Calculated properties

Task: estimate the r²SCAN-L result for a neutral vacant S site in Ti4SiC2S (P-6m2) (32-site supercell).
Answer: density of states within about 0.4 eV of the Fermi level 0.450 states/eV per atom

Task: estimate the r²SCAN+D3(BJ)-ATM+SOC result for Ba4Zn3 (R-3m).
Answer: density of states within about 0.4 eV of the Fermi level 1.000 states/eV per atom

Q: What does SG4 give for I substituting for Te in Cu3NiTe4 (P-43m) (1 in 16)?
A: The density of states within about 0.4 eV of the Fermi level is 0.691 states/eV per atom.

Task: estimate the DFT-HSE06 result for a neutral Pt-on-Ta antisite in Ta2RuPt (I4/mmm) (32-atom cell).
Answer: density of states within about 0.4 eV of the Fermi level 0.513 states/eV per atom

Task: estimate the DFT-r2SCAN result for a neutral vacant Sb site in Ti6VSb2 (P-62m) (27-site supercell).
Answer: density of states within about 0.4 eV of the Fermi level 1.046 states/eV per atom

Task: estimate the r²SCAN+rVV10 result for neutral antisite Co on the Pd sublattice in Sc3Co2Pd (P4/mmm) (24-site supercell).
Answer: density of states within about 0.4 eV of the Fermi level 0.392 states/eV per atom, spin polarisation near the Fermi level 31.41 %, net spin moment of the cell 3.488 μB and largest spin moment on one atom 1.320 μB

Q: What does OFR2 give for a neutral vacant Ru site (14-fold site) in Ru3GeSi2 (P4/mmm) (24-site supercell)?
A: The density of states within about 0.4 eV of the Fermi level is 0.280 states/eV per atom.

Q: What does GFN1-xTB (tight binding) give for TaMo3Se8 (P-6m2) (remark: doubtful: it relaxed to a cell whose proportions differ from the given one's by over 8%)?
A: The density of states within about 0.4 eV of the Fermi level is 0.360 states/eV per atom.

Task: estimate the HSE12s result for Zr4Zn2O (P-1).
Answer: density of states within about 0.4 eV of the Fermi level 0.609 states/eV per atom

Q: What does DFT-HSE06 give for Bi replacing Sn (4-fold site) in La2Rh4GaSn3 (C222) (1 out of 9)?
A: The density of states within about 0.4 eV of the Fermi level is 0.506 states/eV per atom.

Task: estimate the DFT-HSE06 result for Ta15Sc2Nb13C15 (Cm) (close pair).
Answer: density of states within about 0.4 eV of the Fermi level 0.302 states/eV per atom

Q: What does DFT-PBEsol give for HfTi2AlN (Cmcm)?
A: The density of states within about 0.4 eV of the Fermi level is 0.566 states/eV per atom.